We ran CCSD(T)//ωB97X-D3(BJ) on gaseous Ru(OH) (name: hydroxoruthenium) (remark: not checked against measurements; a ground state's spin is unsure) and found that its adiabatic electron affinity is 1.24 eV.
When the gas-phase dissociation Mo(Me-amd) → Mo + Me-amd (Me-amd: N,N'-dimethylacetamidinato) is calculated with B2GP-PLYP-D3(BJ)//ωB97X-D3(BJ) (remark: not checked against measurements), the bond dissociation energy at 0 K is 2.90 eV.
We ran ωB97M-V//ωB97X-D3(BJ) on C2H5Cl⁺ → H⁺ + CH3CHCl in the gas phase (parent molecule: chloroethane) (remark: not checked against measurements) and found that its dissociation energy at 0 K is 6.74 eV.
We ran rev-vdW-DF2 on the band of the rock of NH2 bonded to Si (mixed with the rock of CH3 bonded to Si; one mode per cell) at the reacting site after the step N-H* + SiMe3Cl → N-SiMe3* + HCl on β-Si3N4(0001) surface terminated with 6.0 NH2 and 6.0 NH per nm² (cell area 1.5 nm²) (remark: not checked against measurements; the product may have lower forms) and found that its infrared intensity (per cell, field normal to the surface) is 5.4 km/mol.
We ran r2SCAN+rVV10 on a slab of Pca2_1 HfO2(001) in contact on both sides with the Si face of short-circuited MoSi2(001) electrodes (8 cation planes thick, tetragonal MoSi2 strained to fit the film, abrupt single-domain model, polarization counted from cubic fluorite) (remark: this method missed its lab check; includes any change in the interface's bonding) and found that its change in the electron barrier on polarization switching (pointing away from the electrode minus toward it) is -0.68 eV, its change in the electron barrier on polarization switching (pointing away from the electrode minus toward it, scaled to a thick film) is -0.58 eV and its effective screening length is -0.047 Å.
When interstitial O in amorphous InGaZnO4 (cooled at 270 K/ps) (at a site where it rests at charge 0 as a peroxide ion, with O bonded to In at 2.16 Å, In at 2.19 Å, Zn at 2.37 Å, and O bonded to Zn at 1.96 Å, Zn at 2.06 Å, Fermi level at the conduction band minimum, against ½O2) is calculated with DFT (r2SCAN) (remark: a learned potential made the glass; not checked against measurements, and a related check on crystals missed; one site in one model), the formation energy (charge 0) is 0.55 eV and the formation energy (charge -2) is -0.97 eV.
We ran r2SCAN+rVV10 on WOF4 adsorbed on the clean Cu(111) surface (adsorbed without dissociation, 1.14/nm²) and found that its shortest bond from adsorbate W to surface Cu is 3.40 Å, its largest change in W-F bond length on adsorption is 0.016 Å and its largest change in W-O bond length on adsorption is 0.000 Å.
We ran HSE06 on r2SCAN geometries on an In atom (bonded to 5 O; 3.67 Å from the defect) at an O vacancy (charge +2; the missing O was bonded to 4 In; nearest metals In at 2.2 Å, In at 2.5 Å, In at 2.9 Å, In at 3.0 Å and In at 3.6 Å) in In2O3 with an amorphous structure (remark: such values missed their lab check, which had only other elements; a learned potential made the glass) and found that its quadrupole coupling C_Q of ¹¹⁵In is -147 MHz.
When a La_Zr center in monoclinic ZrO2 (charge +1, spin 1, about C1 symmetry, nucleus: Zr with 7 O at 2.05 to 2.21 Å, 2.05 Å from the atom with the most spin) is calculated with hybrid DFT (HSE06) (remark: a lower, rearranged state exists), the quadrupole coupling eQVzz/h of ⁹¹Zr is 13.8 MHz, the field-gradient asymmetry η is 0.63, the net spin on the atom (in its Voronoi cell) is -0.028 electrons, the net s spin on the atom (in its PAW sphere) is -0.004 electrons, the net p spin on the atom (in its PAW sphere) is -0.001 electrons and the net d spin on the atom (in its PAW sphere) is -0.022 electrons.
When In on Ca's site in CaF2 in Fm-3m is calculated with r2SCAN with HSE06 band edges (remark: the host's gap may be too narrow; this method missed its lab check), the transition level above valence band (+1/-1) is 6.16 eV and the transition level below conduction band (+1/-1) is 3.29 eV.
We ran DFT-PBEsol on layered hexagonal (held flat) AlN with Mg on 25% of the cation sites and Ta on 12.5% of the cation sites (clamped to the wurtzite phase's (0001) plane at +3% biaxial strain, one quasi-random Al30Mg12Ta6N48 cell) (remark: not checked against measurements) and found that its lattice constant a is 3.323 Å and its lattice constant c is 4.327 Å.
When amorphous solid Mo48Si12C40 (liquid-quenched, without atomic vibrations) is calculated with r2SCAN + Kubo-Greenwood on PBEsol geometries (remark: this method missed its lab check on glasses; some light atoms bonded to each other; a learned potential made the glass), the residual resistivity is 189 μΩ cm.
When the reaction AlMe3 → AlMe2* + Me* (AlMe3 = trimethylaluminium) on amorphous HfO2 film surface with an areal OH density of 6.7/nm² (1.19 nm² supercell) is calculated with r2SCAN+rVV10 (remark: not checked against measurements; one patch of a glass that a learned potential made), the reaction energy (from the separated reactants to the adsorbed products) is -1.78 eV.
When In5Bi3 in I4/mcm (r2SCAN structure) is calculated with hybrid DFT (HSE06) (remark: without dispersion, so weakly bound layers or chains may lie too far apart), the product ρλ of resistivity and mean free path (constant mean free path, along a) is 17.2 ×10⁻¹⁶ Ω m², the product ρλ of resistivity and mean free path (constant mean free path, along c) is 24.0 ×10⁻¹⁶ Ω m² and the product ρλ of resistivity and mean free path (constant mean free path, from the conductivity's mean over directions) is 19.0 ×10⁻¹⁶ Ω m².
When the mean line of the regular Hf atoms 3 to 5.5 Å from the metal in the amorphous HfO2 in a stack of amorphous HfO2 between Pt(111) electrodes is calculated with LAK ΔSCF on r2SCAN geometries (remark: one small model of the interface; the stack has a lower, rebuilt form; the oxide's binding energies are probably too high), the difference of the Hf 4f binding energy from that of gaseous HfF4 (the solid's counted from the Fermi level, and the gas's from the vacuum level) is -9.13 eV.
When an O atom (bonded to 2 In, 1 Ga and 1 Zn; 3.00 Å from the defect) at an O vacancy holding two H (charge 0; as two H on metals; the missing O was bonded to 1 In and 2 Ga; nearest metals Ga at 1.8 Å, In at 2.1 Å, Ga at 2.5 Å, Zn at 3.3 Å and Ga at 3.4 Å) in In-Ga-Zn oxide (amorphous, 2:3:1 metal atomic ratio) is calculated with HSE06 on r2SCAN geometries (remark: such values missed their lab check; a learned potential made the glass), the quadrupole coupling C_Q of ¹⁷O is -3.16 MHz.
When the perovskite compound BaSnO3 ((110) film at +2% biaxial strain, space group Cmmm) is calculated with G0W0@PBEsol on r2SCAN+rVV10 geometries (remark: not checked against measurements), the computed band gap is 2.18 eV.
When an O atom (bonded to 2 In and 1 Ga; 3.11 Å from the defect) at an O vacancy holding one H (charge -1; as H on metal; the missing O was bonded to 4 In; nearest metals Ga at 1.6 Å, In at 2.2 Å, In at 2.3 Å, In at 2.6 Å and In at 3.7 Å) in amorphous InGaO_x (In/Ga = 3/1) is calculated with DFT (r2SCAN) (remark: not checked against measurements; a learned potential made the glass; it may ionize in a larger cell; metals trap two of the electrons, and in HSE06 such forms are almost never as stable as charge +1; without the cell's charged background, about 0.2 eV higher per unit of positive charge; with the core hole its sign may differ), the initial-state O 1s binding-energy shift (relative to its element's mean in the defect-free film) is -0.17 eV and the initial-state O 1s binding-energy shift (relative to the same atom without the defect) is -0.10 eV.
We ran ωB97M-V//r2SCAN+rVV10 on the reaction O-H* + Ru(PhEt)(Et-chd) → O-Ru(PhEt)(Et-chd·H)* (Ru(PhEt)(Et-chd) = (1-ethyl-1,4-cyclohexadiene)(ethylbenzene)ruthenium) at a full inhibitor layer of (dimethylamino)trimethylsilane (bound by SiMe3(NMe2) + H* → SiC3H9* + C2H7N; 0.7 per nm²) on SiOCH, modeled as methylated amorphous SiO2 with 2.8 Si-CH3 and 1.4 OH per nm² (1.45 nm² supercell) (remark: not checked against measurements; one patch of a glass that a learned potential made; the slab may have a lower form) and found that its reaction energy (from the separated reactants to the adsorbed products) is -0.26 eV.
When gaseous InH3 (name: indium trihydride) is calculated with ωB97M-V//ωB97X-D3(BJ), the change in the cation's energy on relaxing from the neutral's geometry (the cation is in loosely held pieces) is -1.03 eV and the change in the anion's energy on relaxing from the neutral's geometry is -0.19 eV.
We ran DFT (r2SCAN) on an O atom (bonded to 2 Ga and 1 Zn; to 1 Ga and 2 Zn without the defect; 2.02 Å from the defect) at an O vacancy (charge 0; the missing O was bonded to 3 Ga; nearest metals Ga at 1.4 Å, Ga at 1.7 Å, Ga at 1.9 Å, Zn at 3.5 Å and Zn at 3.5 Å) in In-Ga-Zn oxide (amorphous, 1:3:2 metal atomic ratio) (remark: such values missed their lab check; a learned potential made the glass) and found that its quadrupole coupling C_Q of ¹⁷O is 6.04 MHz and its field-gradient asymmetry η is 0.09.
When (Sr, Zr)-codoped w-GaN with Sr on 12.5% and Zr on 12.5% of cation sites (zero stress, one Ga36Sr6Zr6N48 special quasirandom structure (SQS)) is calculated with r2SCAN+rVV10, the mean Bader charge of Ga is 1.63 e, the mean Bader charge of Zr is 2.28 e, the mean Bader charge of Sr is 1.44 e and the mean Bader charge of N is -1.69 e.
When intermetallic Ni13Ga9 in C2/m (structure optimized with r2SCAN, axes chosen so that a > c > b) is calculated with r2SCAN + Boltzmann transport with a constant mean free path (remark: this method missed its lab check; the bands' parts of the mean Hall coefficient nearly cancel, so unequal scattering could change even its sign), the apparent carrier density from the size of the mean Hall coefficient at 295 K is 17.1 ×10²² cm⁻³ and the Hall mobility at 295 K per nm of mean free path is 0.217 cm²/(V s).
We ran hybrid DFT (HSE06) on a Si dangling bond (backed by three Si, a centre of the Pb family) near the interface of Si4O5N2/Si(001) (0.9 Å into the Si from interface 1, total charge 0, reaction: Si-H + HF → Si-F + H2) (remark: one path at one site in one model; not checked against measurements) and found that its energy of the transition state relative to the neutral passivated site alone and HF in the gas is 2.13 eV, its energy of the final state relative to the neutral passivated site alone and HF in the gas is 0.17 eV and its reaction energy from separated reactants to separated products is -0.51 eV.